DFT results

With PET-OMat-S (machine-learned potential), we obtain for the lutetium scandium carbide Lu3ScC3 in Cc, #9 a transverse elastic wave velocity in the polycrystal of 2.003 km/s and a Debye temperature from elastic constants of 268.4 K.
Calculations on the titanium aluminum phosphide Ti3AlP in Cmcm, #63 with DFT (PBEsol) yield a transverse elastic wave velocity in the polycrystal of 3.584 km/s and a Debye temperature from elastic constants of 470.3 K.
Calculations on CuAgGeS3 in P1, #1 with PET-OMAD-S (machine-learned potential) yield a transverse elastic wave velocity in the polycrystal of 2.152 km/s and a Debye temperature from elastic constants of 267.4 K.
With PET-OMAD-S (machine-learned potential), we obtain for the cadmium magnesium zinc sulfide CdMgZnS3 in Pm, #6 a transverse elastic wave velocity in the polycrystal of 2.320 km/s and a Debye temperature from elastic constants of 276.8 K.
Calculations on CsRbNa4AsP in C2, #5 with SevenNet-0 (machine-learned potential) (remark: doubtful: it relaxed to a cell whose proportions differ from the given one's by over 8%) yield a transverse elastic wave velocity in the polycrystal of 1.790 km/s and a Debye temperature from elastic constants of 183.5 K.
Calculations on UNi3Pt2 in Imm2 with r2SCAN meta-GGA yield a transverse elastic wave velocity in the polycrystal of 2.328 km/s and a Debye temperature from elastic constants of 317.1 K.
With PET-OMat-S (machine-learned potential), we obtain for V2SeS in Pmc21, #26 a transverse elastic wave velocity in the polycrystal of 3.056 km/s and a Debye temperature from elastic constants of 411.4 K.
With PET-OMat-S (machine-learned potential), we obtain for Y4SbP2Bi in P4/mmm, #123 a transverse elastic wave velocity in the polycrystal of 2.651 km/s and a Debye temperature from elastic constants of 292.2 K.